First-principles data

r2SCAN+rVV10 predicts that the etch step (*Ge)2(*GeH)Ge(CH3) + H2O(g) → (*Ge)2Ge(CH3)(OH) + *GeH2 (H2O breaking the Ge-Ge dimer bond) on Ge(100)-(2×1), with one H on each dimer atom (1.28 nm² cell) (remark: its k-points omit Γ, so the gap may be too wide) has a slab valence band maximum (VBM) including surface states, relative to vacuum, before reaction of -4.78 eV and a lowest unoccupied level of the slab relative to the vacuum level before reaction of -3.39 eV.

harmonic transition-state theory on RPBE//rev-vdW-DF2 predicts that the splitting of CCHCHCHC* into CHCHC* and CHC* on the scandium/silicon-terminated (010) face of ScSi (c the shortest axis, b the longest) (remark: a much lower path may exist) has a log10 of the rate constant of the forward reaction in s⁻¹ at 200 °C of -3.8, a log10 of the rate constant of the forward reaction in s⁻¹ at 300 °C of -0.8, a log10 of the rate constant of the forward reaction in s⁻¹ at 400 °C of 1.4 and a log10 of the reverse rate constant in s⁻¹ at 300 °C, per site at unit coverages of 1.0.

r2SCAN+rVV10 gives barium and niobium co-doped o-ZrO₂ (Pbcn), dopant contents 6.25% Ba and 12.5% Nb of cation sites (stress-free, one quasi-random Zr26Nb4Ba2O64 cell) (remark: not checked against measurements) an energy relative to the polar orthorhombic Pca2_1 phase of 18.9 meV per formula unit.

rev-vdW-DF2 gives the band of the symmetric Si-N stretch of NH bonded to two Si (mixed with the motion of the slab's own bonds; bend of SiH bonded to two Cl and N; one mode per cell) at the reacting site after the step N-H* + SiHCl3 → N-SiHCl2* + HCl on β-Si₃N₄(0001) functionalized with NH₂ at 6.0/nm² and NH at 6.0/nm² (1.5 nm² cell) (remark: such values missed their lab check in r2SCAN+rVV10; the product may have lower forms; less sure, as it couples to atoms that were held) a band position (harmonic approximation) of 750 cm-1.

r²SCAN gives an O atom (bonded to 1 In and 3 Zn; 3.31 Å from the defect) at an O vacancy with one H 3.4 Å away (charge -1; as H on metal; the missing O was bonded to 3 In and 1 Zn; the metals nearest to the vacant site are In at 1.7 Å, In at 2.0 Å, In at 2.4 Å, In at 2.5 Å and Zn at 3.7 Å) in amorphous In-Zn oxide (In:Zn = 5:1) (remark: such values missed their lab check; a learned potential made the glass; the structure isn't a minimum in HSE06; it may ionize in a larger cell; metals trap two of the electrons, and in HSE06 such forms are almost never as stable as charge +1) a C_Q (e²qQ/h) of ¹⁷O of 2.29 MHz and an electric field gradient asymmetry parameter of 0.66.

r²SCAN predicts that P-4m2 Si₃Ge with 7.5×10²⁰ Be atoms/cm³ occupying 6.25% of the Ge positions (ordered alloy, periodic array of neutral dopants, at the undoped r2SCAN lattice) (remark: not checked against measurements) has a spin-orbit correction to the Fermi level's depth below the valence band maximum of the undoped host with rigid bands at the same hole density of 0.037 eV.

CCSD(T)//ωB97X-D3(BJ) gives the gas-phase protolysis MoOCl2I2 + HI → MoOClI3 + HCl (remark: the same calculation in ωB97M-V missed its lab check on activation energies; its basis overbinds saddles with such heavy atoms, so the barrier is probably too low) an enthalpy of the singlet transition state relative to the separated reactants at 298 K of 26.8 kJ/mol.

ωB97M-V//ωB97X-D3(BJ) predicts that the gas-phase dissociation Al(OH)(Me-amd)2⁺ → Al(Me-amd)2 + OH⁺ (Me-amd: N,N'-dimethylacetamidinato) (remark: not checked against measurements) has an energy change on dissociation at 0 K of 11.72 eV.

transition-state theory with Eckart tunneling on PBE0-D3(BJ)//ωB97X-D3(BJ) gives the reaction of Mo(CH₂CHCH₂)₄ with SiH₄ to form Mo(CH₂CHCH₂)₃(SiH₃) and CH₃CHCH₂ in the gas phase (remark: not checked against measurements; part of the path wasn't followed, so the barrier may be higher) a log₁₀ of the rate coefficient in cm³ molecule⁻¹ s⁻¹ at 100 °C in the high-pressure limit of -25.0, a log₁₀ of the rate coefficient in cm³ molecule⁻¹ s⁻¹ at 200 °C in the high-pressure limit of -22.4, a log₁₀ of the rate coefficient in cm³ molecule⁻¹ s⁻¹ at 300 °C in the high-pressure limit of -20.7 and a log₁₀ of the rate coefficient in cm³ molecule⁻¹ s⁻¹ at 400 °C in the high-pressure limit of -19.4.

harmonic transition-state theory on rev-vdW-DF2 gives CoH(PF₃)₄(ad) → Co(PF₃)₄(ad) + H(ad) on Co/Si-terminated CoSi(100) precovered with 6.4 × 10¹⁴ Cl atoms/cm² (1.56 nm² cell) (remark: this method missed its lab check on clean surfaces' barriers; may be too fast, as any rise to the separated fragments isn't counted) a log10 of the rate constant of the forward reaction in s⁻¹ at 200 °C of -1.0, a log10 of the rate constant of the forward reaction in s⁻¹ at 300 °C of 1.2, a log10 of the rate constant of the forward reaction in s⁻¹ at 400 °C of 2.7 and a decadic logarithm of the reactive sticking coefficient at 300 °C in the absence of blocking by the layer of -12.6.

TASK gives interstitial-type O defect near the boundary of non-crystalline ZrO₂ on non-crystalline Al₂O₃ (5.3 Å into the amorphous ZrO2 from interface 1, bonded to 1 O + 2 Zr at charge +2, bonded to 3 Zr at charge -2) (remark: one site in one model; the glass itself may hold the carrier; the defect moves or rebonds away from this site; the same calculation in HSE06 missed its lab check) a (+2/+1) charge transition level above the a-ZrO₂ VBM of 0.18 eV.

HSE06 ΔSCF on r2SCAN+rVV10 geometries predicts that a C atom (in C3H9Si; bonded to 3 H and Si, and to Y of the surface) of reacted SiMe3Cl (split into C3H9Si (on O and Y) and Cl (on Y)) on bare bixbyite Y2O3(111) (coverage 0.52 per nm²) (remark: its lab check passed, but had no case like this; other products may be lower) has a binding energy Eb of the carbon 1s level with respect to the vacuum level of the surface without adsorbates (calibrated to one measured line) of 289.68 eV.